DFT (LDA) gives tetragonal V2Al (space group I4/mmm) an average DOS within approximately ±0.2 eV of the Fermi level of 0.908 states/eV per atom and an average vF of 2.852 10⁵ m/s.
DFT-r2SCAN gives cubic DyNi2Pb (space group Fm-3m) an E_f of -0.15 eV atom⁻¹.
EAM (force field) gives tetragonal Co2PtPd (space group P4/nmm) an average volume per atom of 12.9 Å³ per atom.
optPBE-vdW predicts that thortveitite-type Mn2As2O7 (without spin polarization) (remark: doubtful: it includes the strain energy of another functional's geometry) has an energy relative to the FM-initialized state of 634.8 meV per Mn atom.
DD-r2SCANH predicts that LiBSe2 (space group I-42d) (-1.5% uniaxial strain along [001], other dimensions held) has a calculated bandgap of 3.20 eV.
MEAM (force field) predicts that TiAl2 (space group I41/amd) (+3% biaxial strain in the (001) plane) has an E(ε) − E(0) of 17.37 meV per atom and an average in-plane normal stress (+ tensile, − compressive) of 5.313 GPa.
r2SCAN+D3(BJ) predicts that Hf2ZrSe4Te2 (space group P-3m1) (+0.5% biaxial strain in the (0001) plane) has an average DOS within approximately ±0.2 eV of the Fermi level of 0.097 states/eV per atom, an E(ε) − E(0) of 0.389 meV per atom and an average in-plane normal stress (+ tensile, − compressive) of 0.568 GPa.
DFT-HSE06 gives monoclinic ordered Hf0.5Zr0.5Mo2O8 (space group C2) (-0.5% (001) biaxial strain) a calculated bandgap of 4.34 eV.